DFT results

Task: estimate the r2SCAN result for Ca₂MnIr₄Ga₃ (P-4m2).
Answer: resistivity–mean free path product along the worst axis 65.3 ×10⁻¹⁶ Ω m²

Task: estimate the r2SCAN result for Sc₂FeSnSi (C2/m).
Answer: resistivity–mean free path product along the worst axis 51.5 ×10⁻¹⁶ Ω m²

Q: What does r2SCAN give for Cu4FeSe4 (I-42m)?
A: The resistivity–mean free path product along the worst axis is 32.5 ×10⁻¹⁶ Ω m² and the spin polarization of the current is 100 %.

Q: What does r2SCAN give for NbNi₉Ge₂ (P4/mmm)?
A: The resistivity–mean free path product along the worst axis is 74.3 ×10⁻¹⁶ Ω m².

Q: What does r2SCAN give for U₅Re₃C₈ (P4/mbm)?
A: The resistivity–mean free path product along the worst axis is 37.6 ×10⁻¹⁶ Ω m² and the spin polarization of the current is 23 %.

Task: estimate the r2SCAN result for Ca3RhPd (Fmmm).
Answer: resistivity–mean free path product along the worst axis 28.4 ×10⁻¹⁶ Ω m²

Task: estimate the r2SCAN result for Mg₄Rh₂PdAu (R-3m).
Answer: resistivity–mean free path product along the worst axis 18.5 ×10⁻¹⁶ Ω m²

Task: estimate the r2SCAN result for Mg14ZnAl (P4/mmm).
Answer: resistivity–mean free path product along the worst axis 11.0 ×10⁻¹⁶ Ω m²

Task: estimate the r2SCAN result for Ta₂Au (Fmmm).
Answer: resistivity–mean free path product along the worst axis 17.4 ×10⁻¹⁶ Ω m²

Task: estimate the r2SCAN result for Co3GeSe5 (P2/m).
Answer: resistivity–mean free path product along the worst axis 84.0 ×10⁻¹⁶ Ω m² and spin polarization of the current 76 %

Task: estimate the r2SCAN result for La₆YGa₂ (C2/m).
Answer: resistivity–mean free path product along the worst axis 53.4 ×10⁻¹⁶ Ω m²

Q: What does r2SCAN give for Pd₆AlBi (P4/mmm)?
A: The resistivity–mean free path product along the worst axis is 41.9 ×10⁻¹⁶ Ω m².

Task: estimate the r2SCAN result for BaLaAuSi₃ (Fmmm).
Answer: resistivity–mean free path product along the worst axis 42.4 ×10⁻¹⁶ Ω m²

Q: What does r2SCAN give for Sr2Pd4As3P (P-4m2)?
A: The resistivity–mean free path product along the worst axis is 49.3 ×10⁻¹⁶ Ω m².

Q: What does r2SCAN+rVV10 give for PdInTiTe3 (P21/m)?
A: The resistivity–mean free path product along the worst axis is 136 ×10⁻¹⁶ Ω m².

Q: What does r2SCAN give for TiCr₂Mn₃ (P4/mmm)?
A: The resistivity–mean free path product along the worst axis is 14.4 ×10⁻¹⁶ Ω m² and the spin polarization of the current is 55 %.

Task: estimate the r2SCAN result for DyAuIn (P-62m).
Answer: resistivity–mean free path product along the worst axis 76.3 ×10⁻¹⁶ Ω m²

Q: What does r2SCAN give for Y₂Ag (Cmcm)?
A: The resistivity–mean free path product along the worst axis is 31.5 ×10⁻¹⁶ Ω m².

Task: estimate the r2SCAN+U result for CaYNiO₄ (I4mm).
Answer: resistivity–mean free path product along the worst axis 240 ×10⁻¹⁶ Ω m² and spin polarization of the current 100 %

Q: What does r2SCAN give for Pd₆SbAs₂ (C2/m)?
A: The resistivity–mean free path product along the worst axis is 20.3 ×10⁻¹⁶ Ω m².

Q: What does r2SCAN give for MnNi₁₂Si₃ (P4/mmm)?
A: The resistivity–mean free path product along the worst axis is 23.2 ×10⁻¹⁶ Ω m² and the spin polarization of the current is 45 %.

Q: What does r2SCAN give for Ba₃Rh₆PtB₂ (R-3m)?
A: The resistivity–mean free path product along the worst axis is 21.4 ×10⁻¹⁶ Ω m².

Q: What does r2SCAN give for Mn5Ru3 (Cmmm)?
A: The resistivity–mean free path product along the worst axis is 17.1 ×10⁻¹⁶ Ω m² and the spin polarization of the current is -2 %.

Q: What does r2SCAN give for Zn₃Al (C2/m)?
A: The resistivity–mean free path product along the worst axis is 7.81 ×10⁻¹⁶ Ω m².